Calculated properties

With r2SCAN+rVV10, we obtain for TcK6P4 [P63mc] an average K Bader charge of 0.74 e, an average Tc Bader charge of 0.50 e and an average P Bader charge of -1.24 e.

Calculations on AlMn5W2B2 [P4/mbm] with r²SCAN yield an average W Bader charge of 0.48 e, an average Mn Bader charge of -0.05 e, an average Al Bader charge of 1.31 e and an average B Bader charge of -1.00 e.